Relaxed structures from a DFT study of K on Ga's site in Ga2O3 (C2/m)

They can include metastable forms and reference structures, such as a clean host or a free molecule. Learned potentials proposed many of the starting structures, and made any amorphous part.

A periodic cell (Ga67KO102, charge -1, net moment 1 μB), relaxed in HSE06:
170
Lattice="-3.3507 -4.5598 -11.2842 -1.3888 -12.1593 5.641 -10.8679 6.0797 -5.6454" pbc="T T T"
Ga -13.473 1.508 -15.256
O -13.068 -4.564 -13.499
O -13.046 -1.518 -13.5
O -13.039 1.513 -13.475
Ga -10.172 -3.045 -12.953
Ga -10.314 -0.035 -12.985
O -9.188 -1.5 -12.708
O -9.201 -4.573 -12.65
Ga -13.402 -6.087 -12.345
Ga -13.405 -3.036 -12.34
Ga -13.433 -0.01 -12.321
Ga -7.299 -1.648 -12.209
O -11.532 -6.075 -11.666
O -11.521 -3.048 -11.658
O -5.375 -4.581 -11.638
O -11.579 -0.056 -11.616
O -13.571 -7.601 -10.949
O -7.439 -6.099 -10.905
O -13.585 -4.558 -10.936
O -7.448 -3.123 -10.885
O -13.591 -1.536 -10.927
Ga -11.696 -7.579 -10.265
Ga -5.513 -6.07 -10.253
Ga -11.654 1.522 -10.253
Ga -11.678 -10.638 -10.229
Ga -11.698 -4.553 -10.246
Ga -5.509 -3.049 -10.21
Ga -11.705 -1.517 -10.234
O -9.805 -7.564 -9.996
O -3.598 -6.073 -9.93
O -9.792 -4.564 -9.914
O -9.796 -1.535 -9.92
O -9.737 1.52 -9.916
O -9.727 -10.637 -9.77
Ga -8.755 -9.038 -9.656
Ga -8.769 -0.024 -9.65
Ga -8.789 -6.081 -9.598
Ga -8.81 -3.048 -9.605
O -12.074 -12.198 -9.143
O -12.08 -9.087 -9.141
O -5.773 -7.572 -9.119
O -12.052 -6.065 -9.091
O -5.86 -4.565 -9.075
O -12.043 -3.036 -9.082
O -5.827 -1.545 -9.056
O -12.023 0.012 -9.077
O -12.027 3.032 -9.08
O -7.993 -12.624 -8.135
O -8.056 -8.67 -8.063
O -8.344 -0.004 -7.858
O -8.348 -5.979 -7.835
O -8.336 -3.014 -7.841
Ga -5.428 -13.697 -7.287
Ga -5.392 -10.637 -7.266
Ga -11.689 -9.078 -7.342
Ga -5.468 -7.597 -7.322
Ga -11.576 -6.068 -7.316
Ga -5.437 -4.56 -7.295
Ga -11.583 -3.029 -7.308
Ga -5.42 -1.517 -7.286
Ga -11.561 0.007 -7.309
Ga -11.556 3.04 -7.316
O -10.611 -7.601 -7.058
O -4.424 -12.187 -7.045
K -8.651 -10.689 -6.985
O -10.939 -10.64 -7.047
O -4.431 -9.093 -7.04
O -4.452 -6.079 -7.017
O -10.604 -4.542 -7.007
O -4.442 -3.044 -6.993
O -10.589 -1.518 -7.011
O -10.575 1.521 -7.022
O -10.57 4.56 -7.03
Ga -8.663 -7.565 -6.698
Ga -8.683 -4.524 -6.67
Ga -2.551 -3.044 -6.664
Ga -8.67 -1.504 -6.691
Ga -8.667 1.525 -6.727
O -6.747 -13.759 -5.99
O -12.964 -9.066 -5.971
O -6.736 -7.53 -5.984
O -12.918 -6.059 -6.008
O -6.77 -4.526 -5.998
O -6.775 -1.515 -6.002
O -6.792 1.511 -6.016
O -6.527 -10.659 -5.835
O -8.839 -6.017 -5.281
O -2.701 -4.557 -5.278
O -8.835 -3.026 -5.277
O -2.726 -1.49 -5.263
O -8.833 -0.013 -5.287
O -8.842 3.023 -5.308
O -8.786 -12.423 -5.204
O -8.791 -8.897 -5.222
Ga -6.933 -12.153 -4.593
Ga -6.955 -9.132 -4.621
Ga -13.089 -7.597 -4.589
Ga -6.936 -6.08 -4.607
Ga -6.937 -3.043 -4.598
Ga -6.953 -0.01 -4.6
Ga -6.977 3.011 -4.627
O -4.984 -15.22 -4.263
O -11.186 -7.587 -4.27
O -5.02 -6.058 -4.253
O -11.183 -4.552 -4.259
O -5.028 -3.033 -4.263
O -11.164 -1.531 -4.266
O -5.048 -0.001 -4.255
O -11.145 1.505 -4.289
O -5.007 -12.193 -4.217
O -5.033 -9.106 -4.211
Ga -4.01 -13.695 -3.964
Ga -4.066 -10.642 -3.993
Ga -10.146 -9.095 -4.019
Ga -4.056 -7.591 -3.986
Ga -10.181 -6.08 -3.997
Ga -4.031 -4.546 -3.984
Ga -10.171 -3.048 -3.98
Ga -4.053 -1.512 -3.966
Ga -10.166 -0.011 -3.988
Ga -10.169 3.03 -3.988
O -7.335 -10.644 -3.415
O -7.238 -7.577 -3.432
O -7.271 -4.56 -3.439
O -7.289 -1.528 -3.439
O -7.301 1.504 -3.44
O -3.569 -13.689 -2.184
O -3.585 -10.643 -2.208
O -9.72 -9.109 -2.222
O -3.559 -7.59 -2.22
O -9.707 -6.083 -2.225
O -3.564 -4.557 -2.217
O -9.69 -3.053 -2.216
O -3.583 -1.536 -2.197
O -3.62 1.454 -2.173
Ga -6.829 -10.632 -1.665
Ga -6.814 -7.593 -1.678
Ga -6.812 -4.567 -1.671
Ga -6.83 -1.533 -1.665
O -5.838 -12.147 -1.35
O -5.831 -9.115 -1.36
O -11.95 -4.573 -1.394
O -5.826 -3.045 -1.395
O -5.826 -6.08 -1.319
Ga -3.914 -9.121 -1.082
Ga -10.046 -7.598 -1.066
Ga -3.899 -6.07 -1.075
Ga -10.038 -4.572 -1.059
Ga -3.932 -12.157 -1.043
Ga -3.911 -3.053 -1.045
Ga -3.937 -0.054 -1.012
O -2.045 -9.114 -0.352
O -8.145 -7.591 -0.371
O -2.025 -6.079 -0.353
O -8.149 -4.583 -0.375
O -2.025 -3.038 -0.379
O -4.069 -7.594 0.302
O -10.204 -6.087 0.338
O -4.071 -4.563 0.324
O -4.103 -10.624 0.38
Ga -2.219 -10.647 1.035
Ga -2.198 -7.585 1.053
Ga -2.195 -4.558 1.059
O -6.459 -9.16 1.329
Ga -5.463 -7.654 1.476
Ga -5.438 -10.653 1.688
O -2.565 -12.152 2.211
O -2.583 -9.113 2.218
O -2.54 -6.082 2.23
Ga -2.084 -12.165 3.98

A periodic cell (Ga67KO102), relaxed in HSE06:
170
Lattice="-3.3507 -4.5598 -11.2842 -1.3888 -12.1593 5.641 -10.8679 6.0797 -5.6454" pbc="T T T"
Ga -13.513 1.511 -15.274
O -13.046 -4.569 -13.497
O -13.068 -1.52 -13.497
O -13.038 1.52 -13.504
Ga -10.176 -3.049 -12.942
Ga -10.163 0.003 -12.947
O -9.172 -4.562 -12.68
O -9.2 -1.529 -12.633
Ga -13.391 -6.086 -12.34
Ga -13.384 -3.039 -12.341
Ga -13.399 0.01 -12.342
O -11.493 -6.105 -11.658
O -5.373 -4.548 -11.663
O -11.529 -3.041 -11.663
O -11.51 -0.007 -11.65
O -13.56 -7.595 -10.957
O -7.416 -6.079 -10.979
O -13.575 -4.572 -10.955
O -7.437 -3.06 -10.901
O -13.579 -1.515 -10.93
Ga -11.713 -10.658 -10.263
Ga -11.684 -4.558 -10.271
Ga -5.506 -3.02 -10.25
Ga -11.667 -7.606 -10.234
Ga -5.546 -6.029 -10.234
Ga -11.698 -1.518 -10.243
Ga -11.705 1.515 -10.233
O -9.795 -4.538 -9.991
Ga -8.763 -9.188 -9.893
O -3.63 -6.087 -9.93
O -9.801 -1.541 -9.89
O -9.796 1.499 -9.915
O -9.692 -7.629 -9.771
Ga -8.739 -6.012 -9.661
Ga -8.783 -3.054 -9.592
Ga -8.838 -0.022 -9.563
O -12.032 -12.163 -9.075
O -12.069 -9.15 -9.134
O -5.886 -7.547 -9.071
O -12.059 -6.065 -9.137
O -5.786 -4.509 -9.112
O -12.06 -3.042 -9.106
O -5.858 -1.534 -9.051
O -12.037 -0.004 -9.062
O -12.016 3.047 -9.085
O -6.336 -10.287 -8.82
O -7.627 -9.757 -8.42
O -8.05 -5.678 -8.058
O -8.362 -12.231 -7.76
O -8.365 -2.959 -7.822
O -8.357 0.018 -7.808
Ga -11.543 -3.051 -7.356
Ga -11.677 -9.14 -7.339
Ga -5.391 -7.568 -7.276
Ga -11.661 -6.062 -7.338
Ga -5.471 -4.546 -7.317
Ga -5.437 -1.524 -7.27
Ga -11.581 0.011 -7.289
Ga -11.536 3.06 -7.329
O -4.465 -12.134 -7.091
O -10.538 -10.612 -7.075
Ga -5.426 -10.607 -7.132
K -8.579 -7.805 -7.12
O -10.599 -4.577 -7.06
O -4.411 -9.118 -7.037
O -10.878 -7.605 -7.022
O -4.427 -6.037 -7.034
O -4.445 -3.039 -7.004
O -10.625 -1.512 -6.971
O -10.601 1.524 -6.978
O -10.568 4.576 -7.02
Ga -8.66 -4.568 -6.706
Ga -2.553 -3.053 -6.686
Ga -8.689 -1.502 -6.65
Ga -8.674 1.539 -6.669
Ga -8.681 -13.758 -6.636
Ga -8.714 -10.838 -6.464
O -6.765 -13.69 -5.989
O -12.954 -9.177 -5.984
O -12.958 -6.043 -5.979
O -6.746 -4.49 -5.984
O -6.78 -1.488 -5.986
O -6.782 1.529 -5.983
O -6.787 -10.707 -5.932
O -6.53 -7.632 -5.842
O -8.793 -5.903 -5.252
O -2.713 -4.58 -5.287
O -8.859 -2.972 -5.264
O -2.698 -1.523 -5.287
O -8.852 0.014 -5.257
O -8.842 3.024 -5.271
O -8.846 -12.271 -5.182
O -8.797 -9.382 -5.198
Ga -6.949 -9.104 -4.56
Ga -13.041 -7.608 -4.618
Ga -6.965 -6.1 -4.637
Ga -6.949 -3.042 -4.601
Ga -6.943 -0.001 -4.583
Ga -6.952 3.038 -4.585
Ga -6.906 -12.178 -4.512
O -4.984 -15.194 -4.293
O -4.986 -12.178 -4.287
O -11.134 -7.597 -4.26
O -11.194 -4.546 -4.28
O -5.027 -3.021 -4.251
O -5.03 0.015 -4.27
O -5.008 -9.159 -4.215
O -5.041 -6.072 -4.208
O -11.247 -1.49 -4.22
O -11.214 1.502 -4.218
Ga -3.995 -13.691 -3.978
Ga -4.006 -10.66 -3.966
Ga -10.17 -9.139 -4
Ga -4.067 -7.603 -3.996
Ga -10.139 -6.056 -4.033
Ga -4.059 -4.555 -4.007
Ga -10.205 -3.031 -3.993
Ga -4.038 -1.504 -4.005
Ga -10.182 -0.003 -3.971
Ga -10.181 3.031 -3.981
O -7.227 -10.661 -3.386
O -7.335 -7.6 -3.404
O -7.257 -4.546 -3.439
O -7.274 -1.518 -3.433
O -7.285 1.52 -3.429
O -3.559 -13.689 -2.2
O -3.575 -10.667 -2.192
O -9.746 -9.124 -2.205
O -3.59 -7.606 -2.196
O -9.722 -6.057 -2.229
O -3.531 -4.56 -2.248
O -9.728 -3.027 -2.226
O -3.559 -1.507 -2.241
O -3.573 1.504 -2.199
Ga -6.832 -7.584 -1.653
Ga -6.826 -4.55 -1.69
Ga -6.806 -1.524 -1.67
Ga -6.816 -10.64 -1.618
O -11.973 -4.533 -1.406
O -5.83 -12.165 -1.349
O -5.844 -9.104 -1.338
O -5.835 -6.066 -1.341
O -5.823 -3.043 -1.334
Ga -3.953 -9.148 -1.073
Ga -10.052 -7.582 -1.087
Ga -3.919 -6.072 -1.102
Ga -10.056 -4.551 -1.07
Ga -3.894 -3.016 -1.129
Ga -3.91 -0.014 -1.053
Ga -3.937 -12.181 -1.03
O -2.051 -9.14 -0.422
O -8.183 -7.603 -0.366
O -8.145 -4.544 -0.37
O -2.012 -3.012 -0.385
O -2.035 -6.084 -0.27
O -4.033 -4.529 0.223
O -10.226 -6.084 0.329
O -4.111 -10.607 0.371
O -4.08 -7.552 0.418
Ga -2.195 -7.735 0.871
Ga -2.195 -4.43 0.981
Ga -2.228 -10.68 1.057
O -6.424 -9.101 1.4
O -6.449 -6.106 1.363
Ga -5.442 -10.624 1.674
Ga -5.424 -7.598 1.737
O -2.558 -12.179 2.208
O -2.571 -9.101 2.178
Ga -2.074 -12.147 3.97
Ga -2.112 -9.106 3.961

A periodic cell (Ga67KO102, charge +2, net moment 4 μB), relaxed in HSE06:
170
Lattice="-3.3507 -4.5598 -11.2842 -1.3888 -12.1593 5.641 -10.8679 6.0797 -5.6454" pbc="T T T"
Ga -13.485 1.508 -15.266
O -13.049 -4.548 -13.481
O -13.042 -1.553 -13.48
O -13.026 1.508 -13.488
K -10.216 -2.818 -13.026
Ga -10.226 0.206 -12.995
O -8.838 -1.004 -12.782
O -9.08 -4.815 -12.487
Ga -13.523 -3.048 -12.363
Ga -13.41 -6.081 -12.331
Ga -13.396 -0.006 -12.334
O -11.501 -0.015 -11.668
O -11.534 -6.084 -11.638
O -5.329 -4.552 -11.627
O -11.767 -3.067 -11.408
O -13.561 -7.591 -10.933
O -7.377 -6.107 -10.9
O -13.596 -4.572 -10.898
O -7.407 -3.037 -10.918
O -13.581 -1.497 -10.9
Ga -11.699 -10.609 -10.26
Ga -11.678 -7.61 -10.249
Ga -5.51 -6.109 -10.21
Ga -5.497 -3.056 -10.194
Ga -11.683 1.552 -10.239
Ga -11.725 -4.624 -10.147
O -9.746 -4.575 -10.103
Ga -11.72 -1.465 -10.139
O -9.77 -1.542 -10.071
O -9.768 -7.603 -9.927
O -3.607 -6.094 -9.898
O -9.774 1.514 -9.948
Ga -8.758 -6.097 -9.653
Ga -8.784 -3.047 -9.659
Ga -8.787 -0.012 -9.682
Ga -8.781 -9.129 -9.625
O -12.048 -12.156 -9.121
O -12.052 -9.1 -9.091
O -5.882 -7.617 -9.077
O -5.866 -4.573 -9.072
O -5.864 -1.526 -9.083
O -12.017 0.038 -9.06
O -12.025 3.053 -9.08
O -12.023 -6.106 -9.048
O -12.018 -3.047 -9.038
O -8.374 -12.147 -7.863
O -8.312 -9.108 -7.855
O -8.33 -6.059 -7.88
O -8.359 -3.05 -7.89
O -8.356 -0.029 -7.904
Ga -5.464 -10.647 -7.313
Ga -11.6 -9.014 -7.317
Ga -5.457 -7.585 -7.306
Ga -11.574 -6.048 -7.266
Ga -5.417 -4.569 -7.296
Ga -11.58 -3.029 -7.255
Ga -5.398 -1.533 -7.321
Ga -11.572 0.02 -7.277
Ga -11.569 3.046 -7.307
O -4.436 -12.138 -7.016
O -10.585 -10.495 -7.026
O -4.499 -9.12 -7.008
O -10.569 -7.546 -7.015
O -4.434 -6.09 -7.013
O -10.572 -4.54 -7.045
O -4.428 -3.052 -7.011
O -10.592 -1.511 -7.047
O -10.577 1.529 -7.025
O -10.574 4.56 -7.029
Ga -8.673 1.511 -6.772
Ga -8.689 -10.595 -6.657
Ga -8.663 -7.581 -6.713
Ga -8.662 -4.56 -6.702
Ga -2.529 -3.043 -6.689
Ga -8.69 -1.536 -6.736
Ga -8.515 -13.707 -6.609
O -6.785 1.502 -6.093
O -6.711 -13.682 -6.001
O -6.787 -10.638 -6.019
O -12.921 -9.089 -6.005
O -6.788 -7.582 -6.015
O -12.919 -6.059 -5.988
O -6.776 -4.554 -6.02
O -6.771 -1.546 -6.049
O -8.828 -9.104 -5.29
O -8.832 -6.066 -5.306
O -2.689 -4.561 -5.278
O -8.825 -3.037 -5.305
O -2.72 -1.497 -5.262
O -8.847 -0.038 -5.345
O -8.841 3.053 -5.344
O -8.763 -12.127 -5.249
Ga -6.93 -0.091 -4.755
Ga -6.917 -12.14 -4.574
Ga -6.944 -9.107 -4.615
Ga -13.088 -7.581 -4.58
Ga -6.948 -6.077 -4.613
Ga -6.944 -3.071 -4.607
O -4.991 -15.207 -4.257
O -5.021 -12.164 -4.254
O -5.038 -9.106 -4.269
O -11.172 -7.586 -4.286
O -5.039 -6.062 -4.269
O -11.161 -4.549 -4.284
O -5.037 -3.036 -4.271
O -11.155 -1.523 -4.271
O -11.14 1.506 -4.261
O -5.101 0.013 -4.154
Ga -4.015 -13.678 -3.973
Ga -4.07 -10.629 -3.953
Ga -10.19 -9.112 -4.017
Ga -4.067 -7.583 -3.962
Ga -10.171 -6.072 -4.007
Ga -4.034 -4.552 -3.979
Ga -10.158 -3.039 -3.992
Ga -4.056 -1.517 -3.97
Ga -10.148 -0.013 -3.988
Ga -10.139 3.022 -3.99
O -7.626 1.504 -3.824
O -7.287 -7.595 -3.462
O -7.284 -1.516 -3.455
O -7.248 -10.621 -3.448
O -7.301 -4.57 -3.447
O -9.718 -9.116 -2.25
O -3.58 -13.673 -2.193
O -3.594 -10.635 -2.185
O -3.573 -7.6 -2.197
O -9.705 -6.072 -2.234
O -3.57 -4.566 -2.206
O -9.689 -3.026 -2.217
O -3.566 -1.535 -2.202
O -3.647 1.496 -2.173
Ga -6.791 -10.641 -1.691
Ga -6.808 -7.61 -1.708
Ga -6.821 -4.609 -1.679
Ga -6.899 -1.642 -1.678
O -5.834 -9.118 -1.354
O -5.825 -6.106 -1.376
O -11.929 -4.555 -1.381
O -5.837 -3.097 -1.387
O -5.84 -12.164 -1.324
Ga -10.067 -7.589 -1.105
Ga -10.031 -4.556 -1.068
Ga -3.925 -12.16 -1.031
Ga -3.929 -9.113 -1.033
Ga -3.92 -6.08 -1.044
Ga -3.919 -3.061 -1.037
Ga -3.791 -0.043 -1.006
O -8.161 -7.589 -0.418
O -8.16 -4.565 -0.376
O -2.023 -3.054 -0.354
O -2.052 -9.117 -0.332
O -2.042 -6.088 -0.346
O -10.208 -6.08 0.335
O -4.107 -10.635 0.386
O -4.109 -7.613 0.374
O -4.09 -4.569 0.361
Ga -8.329 -9.039 0.873
Ga -2.193 -4.57 1.049
Ga -2.212 -10.631 1.068
Ga -2.209 -7.602 1.062
O -6.482 -9.158 1.388
O -6.444 -6.081 1.37
Ga -5.487 -7.618 1.617
Ga -5.431 -10.646 1.676
O -2.558 -12.141 2.223
O -2.562 -9.113 2.229
O -2.564 -6.089 2.204
Ga -2.045 -12.148 3.977
Ga -2.025 -9.115 3.976

A periodic cell (Ga67KO102, charge +1, net moment 3 μB), relaxed in HSE06:
170
Lattice="-3.3507 -4.5598 -11.2842 -1.3888 -12.1593 5.641 -10.8679 6.0797 -5.6454" pbc="T T T"
Ga -13.492 1.508 -15.266
O -13.046 -4.567 -13.489
O -13.041 -1.529 -13.489
O -13.037 1.515 -13.491
K -10.125 -2.881 -13.099
Ga -10.246 0.212 -12.997
O -8.862 -0.991 -12.719
O -9.069 -4.857 -12.399
Ga -13.419 -6.075 -12.322
Ga -13.393 -3.046 -12.312
Ga -13.406 -0.009 -12.326
O -11.544 -6.11 -11.65
O -11.512 0.025 -11.678
O -5.333 -4.556 -11.632
O -11.71 -3.049 -11.436
O -13.571 -7.61 -10.928
O -7.357 -6.132 -10.882
O -13.638 -4.637 -10.903
O -7.397 -3.034 -10.916
Ga -11.7 -10.591 -10.262
Ga -11.682 -7.57 -10.249
Ga -5.507 -6.12 -10.198
Ga -11.757 -4.518 -10.22
Ga -5.503 -3.056 -10.195
Ga -11.737 -1.571 -10.206
Ga -11.683 1.511 -10.246
O -9.724 -4.578 -10.105
O -9.757 -1.54 -10.049
O -9.768 1.514 -9.956
O -9.763 -7.603 -9.933
O -3.608 -6.094 -9.91
Ga -8.756 -6.098 -9.652
Ga -8.782 -3.043 -9.662
Ga -8.79 -0.015 -9.682
Ga -8.781 -9.127 -9.629
O -12.041 -12.143 -9.13
O -12.046 -9.079 -9.095
O -5.856 -7.632 -9.064
O -11.997 -6.05 -9.082
O -5.869 -4.574 -9.074
O -5.875 -1.526 -9.081
O -11.999 -0.015 -9.094
O -12.02 3.035 -9.092
O -12.055 -3.05 -8.974
O -8.377 -12.149 -7.858
O -8.313 -9.106 -7.86
O -8.324 -6.058 -7.877
O -8.353 -3.051 -7.887
O -8.346 -0.027 -7.903
Ga -5.419 -10.63 -7.302
Ga -11.594 -9.005 -7.32
Ga -5.409 -7.608 -7.291
Ga -11.575 -6.031 -7.3
Ga -5.428 -4.566 -7.297
Ga -5.406 -1.531 -7.32
Ga -11.579 -0.003 -7.312
Ga -11.57 3.032 -7.317
Ga -11.575 -3.031 -7.234
O -4.444 -12.154 -7.02
O -10.583 -10.493 -7.042
O -4.425 -9.123 -6.995
O -10.568 -7.532 -7.025
O -4.442 -6.077 -7.019
O -10.562 -4.54 -7.01
O -4.437 -3.049 -7.012
O -10.585 -1.513 -7.017
O -10.582 1.512 -7.046
O -10.58 4.552 -7.041
Ga -8.681 1.509 -6.776
Ga -8.682 -10.597 -6.664
Ga -8.656 -7.58 -6.718
Ga -8.661 -4.559 -6.699
Ga -2.532 -3.045 -6.687
Ga -8.691 -1.534 -6.737
Ga -8.516 -13.699 -6.609
O -6.788 1.507 -6.094
O -6.715 -13.685 -5.999
O -6.771 -10.626 -6.024
O -12.919 -9.08 -6.012
O -6.772 -7.587 -6.02
O -12.917 -6.057 -6.003
O -6.78 -4.55 -6.015
O -6.774 -1.544 -6.044
O -8.852 3.063 -5.358
O -8.825 -9.101 -5.297
O -2.754 -7.512 -5.259
O -8.826 -6.073 -5.302
O -2.698 -4.538 -5.278
O -8.823 -3.035 -5.293
O -2.725 -1.493 -5.261
O -8.849 -0.04 -5.346
O -8.754 -12.115 -5.245
Ga -6.941 -0.085 -4.753
Ga -6.92 -12.137 -4.572
Ga -6.935 -9.105 -4.623
Ga -13.085 -7.596 -4.594
Ga -6.948 -6.076 -4.612
Ga -6.949 -3.065 -4.597
O -5 -15.208 -4.258
O -5.038 -9.103 -4.253
O -11.169 -7.59 -4.292
O -5.054 -6.05 -4.254
O -11.165 -4.553 -4.277
O -5.041 -3.03 -4.268
O -11.16 -1.528 -4.268
O -11.13 1.504 -4.284
O -5.04 -12.173 -4.238
O -5.108 0.021 -4.155
Ga -4.023 -13.68 -3.975
Ga -4.073 -10.637 -3.959
Ga -10.187 -9.116 -4.024
Ga -4.067 -7.572 -3.965
Ga -10.172 -6.075 -4.01
Ga -4.036 -4.547 -3.979
Ga -10.163 -3.042 -3.986
Ga -4.063 -1.51 -3.968
Ga -10.15 -0.016 -3.983
Ga -10.138 3.02 -3.984
O -7.664 1.518 -3.843
O -7.289 -7.595 -3.462
O -7.25 -10.614 -3.447
O -7.31 -4.567 -3.443
O -7.27 -1.506 -3.445
O -9.721 -9.118 -2.256
O -3.587 -13.673 -2.194
O -3.62 -10.638 -2.181
O -3.596 -7.597 -2.191
O -9.714 -6.074 -2.235
O -3.565 -4.565 -2.207
O -9.701 -3.035 -2.213
O -3.572 -1.531 -2.2
O -3.667 1.497 -2.168
Ga -6.793 -10.638 -1.691
Ga -6.808 -7.608 -1.709
Ga -6.826 -4.608 -1.677
Ga -6.896 -1.639 -1.661
O -5.828 -6.103 -1.372
O -11.939 -4.565 -1.382
O -5.832 -3.104 -1.393
O -5.849 -12.164 -1.319
O -5.842 -9.116 -1.335
Ga -10.073 -7.591 -1.108
Ga -10.038 -4.555 -1.062
Ga -3.929 -12.161 -1.032
Ga -3.929 -9.113 -1.036
Ga -3.92 -6.079 -1.041
Ga -3.917 -3.063 -1.033
Ga -3.798 -0.045 -0.991
O -8.164 -7.587 -0.423
O -2.041 -6.096 -0.356
O -8.163 -4.569 -0.377
O -2.018 -3.063 -0.359
O -2.06 -9.12 -0.318
O -10.213 -6.081 0.336
O -4.112 -10.638 0.39
O -4.113 -7.612 0.385
O -4.084 -4.575 0.364
Ga -8.339 -9.032 0.869
Ga -2.18 -4.577 1.047
Ga -2.213 -10.637 1.062
Ga -2.211 -7.605 1.07
O -6.494 -9.155 1.41
O -6.443 -6.078 1.366
Ga -5.49 -7.615 1.627
Ga -5.434 -10.642 1.676
O -2.558 -12.153 2.213
O -2.573 -9.124 2.23
O -2.543 -6.086 2.213
Ga -2.053 -12.158 3.97
Ga -2.034 -9.123 3.975

A periodic cell (Ga67KO102, charge +1, net moment 1 μB), relaxed in HSE06:
170
Lattice="-3.3507 -4.5598 -11.2842 -1.3888 -12.1593 5.641 -10.8679 6.0797 -5.6454" pbc="T T T"
Ga -13.498 1.51 -15.27
O -13.04 -4.574 -13.495
O -13.061 -1.521 -13.499
O -13.024 1.523 -13.503
Ga -10.156 0.001 -12.951
Ga -10.174 -3.052 -12.943
O -9.176 -4.571 -12.664
O -9.197 -1.534 -12.633
Ga -13.403 -6.084 -12.333
Ga -13.375 -3.04 -12.344
Ga -13.376 0.01 -12.342
O -11.524 -3.05 -11.657
O -11.492 -6.111 -11.645
O -5.378 -4.554 -11.635
O -11.499 -0.008 -11.649
O -7.408 -6.085 -11.006
O -13.582 -4.58 -10.952
O -13.582 -7.604 -10.946
O -7.448 -3.066 -10.902
O -13.572 -1.519 -10.931
Ga -11.708 -10.66 -10.264
Ga -11.703 -4.557 -10.269
Ga -11.702 -7.612 -10.23
Ga -5.537 -6.047 -10.243
Ga -5.547 -3.034 -10.241
Ga -11.698 -1.515 -10.24
Ga -11.694 1.518 -10.231
O -9.798 -4.534 -9.966
Ga -8.756 -9.199 -9.89
O -3.641 -6.077 -9.905
O -9.799 -1.531 -9.884
O -9.787 1.509 -9.919
Ga -8.789 -6.028 -9.818
O -9.682 -7.63 -9.739
Ga -8.789 -3.034 -9.594
Ga -8.832 -0.01 -9.571
O -12.031 -12.163 -9.078
O -12.059 -9.152 -9.13
O -5.897 -7.545 -9.065
O -12.05 -6.065 -9.133
O -5.943 -4.556 -9.062
O -12.05 -3.045 -9.103
O -12.032 -0.002 -9.061
O -12.012 3.048 -9.083
O -5.883 -1.546 -9.049
O -6.349 -10.276 -8.809
O -7.634 -9.736 -8.403
O -8.002 -5.651 -8.127
O -8.353 -12.231 -7.771
O -8.371 -2.982 -7.814
O -8.349 0.02 -7.814
Ga -11.536 -3.058 -7.356
Ga -5.473 -13.667 -7.32
Ga -11.66 -9.141 -7.335
Ga -5.362 -7.574 -7.277
Ga -11.665 -6.071 -7.332
Ga -5.428 -4.539 -7.289
Ga -5.439 -1.52 -7.273
Ga -11.578 0.007 -7.287
Ga -11.527 3.058 -7.329
O -4.469 -12.139 -7.091
O -10.53 -10.615 -7.082
Ga -5.426 -10.609 -7.132
K -8.56 -7.752 -7.131
O -10.568 -4.591 -7.078
O -4.401 -9.126 -7.039
O -10.855 -7.603 -7.03
O -4.406 -6.036 -7.038
O -4.432 -3.03 -7.012
O -10.615 -1.518 -6.972
O -10.597 1.52 -6.976
O -10.568 4.578 -7.007
Ga -2.533 -3.049 -6.687
Ga -8.685 -1.479 -6.655
Ga -8.672 1.546 -6.675
Ga -8.68 -13.753 -6.646
Ga -8.69 -4.462 -6.584
Ga -8.704 -10.83 -6.483
O -6.776 -13.7 -5.986
O -12.94 -9.17 -5.982
O -12.952 -6.043 -5.977
O -6.755 -4.49 -6
O -6.783 -1.499 -5.987
O -6.784 1.528 -5.985
O -6.785 -10.705 -5.933
O -6.523 -7.618 -5.858
O -8.788 -5.895 -5.276
O -2.701 -4.577 -5.291
O -2.69 -1.521 -5.292
O -8.851 0.012 -5.258
O -8.844 3.029 -5.273
O -8.846 -12.263 -5.193
O -8.793 -9.356 -5.23
O -8.864 -2.967 -5.248
Ga -6.948 -9.105 -4.57
Ga -13.036 -7.607 -4.612
Ga -6.947 -6.103 -4.631
Ga -6.925 -3.032 -4.587
Ga -6.943 0.007 -4.585
Ga -6.953 3.039 -4.586
Ga -6.922 -12.182 -4.514
O -5.032 -15.224 -4.257
O -5.006 -12.187 -4.286
O -11.126 -7.591 -4.266
O -11.185 -4.543 -4.293
O -5.014 -3.027 -4.256
O -5.03 0.01 -4.269
O -5.012 -9.16 -4.223
O -5.029 -6.073 -4.219
O -11.247 -1.482 -4.218
O -11.216 1.508 -4.214
Ga -4.032 -13.708 -3.976
Ga -4.022 -10.67 -3.968
Ga -10.156 -9.132 -4.012
Ga -4.062 -7.61 -3.998
Ga -10.137 -6.053 -4.035
Ga -4.04 -4.562 -4.01
Ga -10.221 -3.021 -3.97
Ga -4.03 -1.504 -4.015
Ga -10.18 0.004 -3.969
Ga -10.18 3.035 -3.981
O -7.243 -10.659 -3.392
O -7.337 -7.596 -3.415
O -7.25 -4.545 -3.446
O -7.275 -1.517 -3.437
O -7.284 1.519 -3.428
O -3.559 -13.689 -2.207
O -3.576 -10.671 -2.198
O -9.743 -9.12 -2.213
O -3.586 -7.611 -2.2
O -9.718 -6.051 -2.233
O -3.524 -4.57 -2.25
O -9.725 -3.024 -2.214
O -3.55 -1.511 -2.25
O -3.57 1.502 -2.206
Ga -6.833 -7.585 -1.66
Ga -6.828 -4.55 -1.689
Ga -6.82 -1.527 -1.676
Ga -6.822 -10.637 -1.626
O -5.835 -12.163 -1.354
O -11.979 -4.532 -1.392
O -5.845 -9.104 -1.347
O -5.834 -6.066 -1.35
O -5.824 -3.04 -1.326
Ga -3.886 -3.03 -1.152
Ga -3.952 -9.153 -1.08
Ga -10.049 -7.582 -1.093
Ga -3.919 -6.083 -1.102
Ga -10.061 -4.552 -1.066
Ga -3.907 -0.013 -1.081
Ga -3.937 -12.181 -1.035
O -2.042 -9.149 -0.427
O -8.184 -7.6 -0.37
O -8.145 -4.538 -0.366
O -2.009 -3.012 -0.383
O -2.033 -6.086 -0.268
O -4.033 -4.528 0.221
O -10.226 -6.078 0.329
O -4.108 -10.611 0.366
O -4.076 -7.557 0.411
Ga -2.191 -7.741 0.864
Ga -2.198 -4.436 0.983
Ga -2.228 -10.682 1.06
O -6.426 -9.105 1.394
O -6.444 -6.11 1.357
Ga -5.443 -10.627 1.664
Ga -5.422 -7.606 1.727
O -2.552 -12.178 2.217
O -2.563 -9.104 2.175
Ga -2.074 -12.147 3.983
